Computed values

formula  space group  system  method  conduction band minimum below the vacuum level [eV]
(110) SrIn2I4 surface  C2/m  13.3 Å thick film  DFT-r2SCAN  2.57
Hf2PtSe3Te3  -  sheet  HISS+SOC  4.32
(100) Sr2HfSnO6 surface  I4/m  8.5 Å thick film  DFT-PBEsol  3.53
ordered Hf0.75Ti0.25S1.25Se0.75  -  two-dimensional crystal  DFT-PBEsol  5.36